Calculated properties

When the etch step (*O)SiF3 + H2O(g) → *OH + SiF3(OH)(g) (H2O breaking the last Si-O back bond) on α-cristobalite SiO2(101) with 4.9 single silanols per nm² (1.63 nm² cell) is calculated with HSE06-D3(BJ)//r2SCAN+rVV10 with a CCSD(T) cluster correction (remark: r2SCAN+rVV10 missed its lab check on barriers), the E_act (adsorbed reactants → TS) is 1.48 eV, the E(TS) − E(separated reactants) is 0.94 eV and the energy barrier for the back reaction from the adsorbed product complex is 1.20 eV.
When the reaction H2O(g) → OH* + H* (dissociative adsorption) at the two atoms of one dimer (bare Si and bare Si) on otherwise Cl-passivated Si(001)-(2 × 1) surface (2.36 nm² surface cell) is calculated with rev-vdW-DF2//r2SCAN+rVV10 (remark: r2SCAN+rVV10 missed its lab check on barriers), the E_act (adsorbed reactants → TS) is 0.48 eV, the ΔE‡ relative to separated reactants is -0.67 eV and the reverse activation barrier Ea,r is 1.97 eV.
We ran rev-vdW-DF2//r2SCAN+rVV10 on the ligand transfer O* + NbF5 → O-NbF4* + F*, which hands F to a top Ga atom (originally bonded to 3 O) on unmodified β-Ga2O3(010) surface (surface unit cell of 1.37 nm²) (remark: not checked against measurements; a higher saddle may lie on the way; a ligand has nearly transferred in the adsorbed state; the saddle may be that of another motion; the surface is metastable, as it has a lower form) and found that its E(TS) − E(adsorbed state) is 0.15 eV.
When the reaction Ge-S + H2O → Ge-OH + H-S of one molecule with one Ge-S bond in GeS2 glass (at the bond giving the lowest saddle point located) is calculated with r2SCAN on r2SCAN+rVV10 geometries (remark: barely checked against measurements; a learned potential made the glass; probably about 0.2 eV too low, to judge by coupled cluster on molecules; the attacked bond doesn't fully break), the barrier height from the molecule's lowest-energy configuration adjacent to the bond is 1.15 eV.
When the reaction Cl* + H* → HCl(g) (recombinative desorption) at neighbouring atoms of two dimers in one row (Ge-Cl and Ge-H) on otherwise H-covered Si(001)-2×1, with its top three layers of Ge (surface cell area 2.36 nm²) is calculated with HSE06-D3(BJ)//r2SCAN+rVV10 (remark: r2SCAN+rVV10 missed its lab check on barriers; its electronic state is in doubt; the saddle may be that of another motion), the activation energy Ea is 2.63 eV, the reverse barrier height with respect to the products in their adsorbed state is 0.06 eV and the Ea,overall incl. desorption (largest energy increase from any state to a later one) is 2.63 eV.
When the etch step (*N)2(*NH)SiF + H2O(g) → (*N)(*NH)SiF(OH) + *NH (H2O breaking the Si-N back bond (to *N)) on β-Si3N4(0001) with surface densities of 6.0 NH2/nm² and 6.0 NH/nm² (surface unit cell of 1.50 nm²) is calculated with r2SCAN+rVV10 (remark: this method missed its lab check on barriers; a lower path may exist), the E(TS) − E(adsorbed state) is 2.51 eV, the energy of the transition state relative to the isolated reactants is 2.07 eV and the barrier height for the reverse reaction is 1.78 eV.
When the reaction O-H* + MoCl5 → O-MoCl4* + HCl at a full inhibitor layer of aniline (bound by aniline + OH* → C6H6N* + H2O; 4.2 per nm²) on amorphous HfO2 with 6.7 OH per 100 Å² of surface (1.19 nm² surface unit cell) is calculated with r2SCAN+rVV10 (remark: not checked against measurements; one patch of a glass that a learned potential made; the adsorbed precursor is ionized, so this holds only at about one per cell), the surface reaction barrier starting from the adsorbed state is 2.56 eV.
When the reaction N-H* + RuCp2 → N-Ru(C5H5)* + CpH (RuCp2 = bis(cyclopentadienyl)ruthenium) on AlN(0001) with 75% of the surface Al atoms bearing NH2 and 25% bearing NH3 (1.00 nm² surface unit cell) is calculated with rev-vdW-DF2//r2SCAN+rVV10 (remark: r2SCAN+rVV10 missed its lab check on barriers; the polar slab has an unscreened field), the surface reaction barrier starting from the adsorbed state is 3.55 eV and the apparent barrier (transition state vs. separated reactants) is 3.09 eV.
We ran HSE06-D3(BJ)//r2SCAN+rVV10 on the reaction C6H5S* + H* → PhSH at a full inhibitor layer of benzenethiol (bound by PhSH + OH* → C6H5S* + H2O; 2.7 per nm²) on amorphous Al2O3 with 7.2 OH per 100 Å² of surface (1.11 nm² surface unit cell) (remark: r2SCAN+rVV10 missed its lab check on layers' densities and losses; one patch of a glass that a learned potential made; the reference surface relaxed to a lower form; the slab has a lower form) and found that its reaction barrier is 0.39 eV and its reaction energy ΔE, products in the adsorbed state is -0.03 eV.
When the reaction CH3O3S* → CH3O2S* + O* at a full inhibitor layer of methanesulfonic acid (bound by MeSO3H → CH3SO3* + ½ H2; 5.4 per nm²) on Cu(111) (clean surface) (1.48 nm² surface unit cell) is calculated with r2SCAN+rVV10 (remark: this method missed its lab check on layers' densities and losses; other bonds change too; the initial surface has a lower form), the reaction barrier is 1.67 eV.